Calculated properties

[r2SCAN0] ErCsS2 (space group R-3m, rhombohedral), +2.4% biaxial strain in the (0001) plane: computed bandgap energy = 3.9 eV
[PBEsol] MoNaLiSe4 (space group I-4, tetragonal): computed bandgap energy = 1.1 eV
[HSE06] BaB2ZrO6 (space group R-3): computed bandgap energy = 6.1 eV
[GW (G0W0@HSE06)] Zn3HgSeTe3 (space group R3m, rhombohedral), on the lattice of HgZn3STe3: computed bandgap energy = 1.0 eV
[GW (G0W0@r2SCAN)] Cu2AlBSe4 (space group I-4): computed bandgap energy = 2.3 eV
[r2SCAN] Nb2Hf (space group Cmmm, orthorhombic), on the lattice of TaNb2: computed bandgap energy = 0.0 eV
[HSE06] TaRu2In (space group Fm-3m), on the lattice of TaRu2Al (remark: doubtful): computed bandgap energy = 0.2 eV
[PBEsol+DMFT] Zn6Nb2Sc (space group P6/mmm, hexagonal): computed bandgap energy = 0.0 eV